compound & space group & case & functional & remark & binding energy (positive for attraction) [eV] \\
\hline
molybdenum & Im-3m & W_Mo-N_i pair, supercell of 108 sites, pair distance 1.94 Å, 4 shared host neighbours, N with 5 neighbouring Mo & PBEsol on rescaled r2SCAN geometries & not checked against measurements & -0.128 \\
rhodium & Fm-3m & Mn_Rh-O_i pair, 108-site cell, d_pair = 4.19 Å, 1 host neighbor in common, CN(O–Rh) = 4 & RPBE on rescaled r2SCAN geometries & not checked against measurements & 0.069 \\